BEEF-vdW run on Y₅InTe₄, (001) surface slab, around 9 Å in thickness, indices relative to the ordered structure's axes, outermost In exchanged for Ga finished: DOS within ~0.2 eV of EF = 0.405 states/eV per atom